formula  space group  case  functional  remark  result  measured
CuAl2-type chromium diantimonide(101) surface  -  film thickness 10.6 Å  GGA-PBEsol  -  surface energy per unit area 0.81 J/m²  -
LiBiF6  R-3  neutral Li interstitial, 32-atom cell  DFT-LDA  -  M_tot per cell 0.968 Bohr magnetons; max. atomic spin moment m_s 0.183 Bohr magnetons  -
α-Ti  P63/mmc  (0001) surface, 13.8 Å film  GGA-PBEsol  -  surface energy per unit area 2.17 J/m²  Ti (P63/mmc): mean surface energy = 1.7 J/m²
marshite (copper iodide)  -  (110) surface, film thickness 10.5 Å  HSE03  -  electron affinity 2.73 eV  CuI (F-43m): electron affinity = 3 eV
monoclinic magnesium metasilicate (MgSiO3)  C2/m, monoclinic  (100) surface, film thickness 12.6 Å  GGA-PBE  -  calculated E_g 4.50 eV  bulk MgSiO3 (enstatite, Pbca): band gap = 8.8 eV (300 K, normal-incidence specular reflectance)
rock-salt TaC  Fm-3m  (001) surface, 4.4 Å film  GGA-PBEsol  -  DOS within ~0.2 eV of E_F 0.351 states/eV per atom  -
trigonal HfSeS  P3m1, trigonal  2D sheet, 3-layer stack  HSE06@PBE  doubtful  electron affinity 4.66 eV  -
tetragonal Ca2ZnP2  I4/mmm, tetragonal  Na substitutional on Ca (Na_Ca), 1/10 substitution  GGA-PBEsol  -  lattice parameter a 4.105 Å; cell parameter along the c axis 14.87 Å; mean dopant–neighbour distance over the 5 closest atoms 2.968 Å; change in cell volume per atom -0.215 %  -